Crystal & Symmetry & Functional & V/N [Å^3/atom] \\
\hline
RbKCd$_{2}$P$_{2}$ & P$\bar{3}$m1 & PET-OMAD-S (machine-learned potential) & 28.4 \\